[r2SCAN, for the best-conducting or the mean polarisation] C19H52Br (Pmm2): energy ħω_pl of the lowest plasma resonance (highest-conductivity or mean polarisation) = 2.47 eV
[r2SCAN+rVV10, for the best-conducting or the mean polarisation] In₈Pt₄Mg₃ (Pm-3m, No. 221): energy ħω_pl of the lowest plasma resonance (highest-conductivity or mean polarisation) = 12.27 eV
[r2SCAN, for the best-conducting or the mean polarisation] AlNi₄Si₃ (R3, No. 146), wavelength: 1240, thickness: 10 (remark: above a zero of ε1 at 0.50 eV that is too damped to count): energy ħω_pl of the lowest plasma resonance (highest-conductivity or mean polarisation) = 20.89 eV
[r2SCAN, for the best-conducting or the mean polarisation] Tc2Os3C (P-6m2), wavelength: 633, thickness: 10 (remark: above a zero of ε1 at 2.03 eV that is too damped to count): energy ħω_pl of the lowest plasma resonance (highest-conductivity or mean polarisation) = 11.02 eV
[r2SCAN, for the best-conducting or the mean polarisation] Nb₂CaSrO₆ (Pmn2₁, No. 31): energy ħω_pl of the lowest plasma resonance (highest-conductivity or mean polarisation) = 2.14 eV
[r2SCAN, for the best-conducting or the mean polarisation] SrBa₄O₄ (I4mm, No. 107) (remark: above a zero of ε1 at 0.82 eV that is too damped to count): energy ħω_pl of the lowest plasma resonance (highest-conductivity or mean polarisation) = 2.12 eV
[r2SCAN, for the best-conducting or the mean polarisation] Mo₄C₁₅O₄N₃Cl₈ (Amm2, No. 38), wavelength: 633, thickness: 10: energy ħω_pl of the lowest plasma resonance (highest-conductivity or mean polarisation) = 2.83 eV
[r2SCAN, for the best-conducting or the mean polarisation] Sc₅O₇ (C2/m, No. 12): energy ħω_pl of the lowest plasma resonance (highest-conductivity or mean polarisation) = 1.56 eV
[r2SCAN+rVV10, for the best-conducting or the mean polarisation] IrLi₂Sb (F-43m, No. 216): energy ħω_pl of the lowest plasma resonance (highest-conductivity or mean polarisation) = 3.31 eV
[r2SCAN+rVV10, for the best-conducting or the mean polarisation] K2Li2Ba4Ag4Po3Te9 (Pmm2), wavelength: 633, thickness: 10: energy ħω_pl of the lowest plasma resonance (highest-conductivity or mean polarisation) = 2.12 eV
[r2SCAN, for the best-conducting or the mean polarisation] InLaCaO₂ (I4mm, No. 107): energy ħω_pl of the lowest plasma resonance (highest-conductivity or mean polarisation) = 2.23 eV
[r2SCAN, for the best-conducting or the mean polarisation] Sc₅Se₆ (C2/m, No. 12): energy ħω_pl of the lowest plasma resonance (highest-conductivity or mean polarisation) = 1.70 eV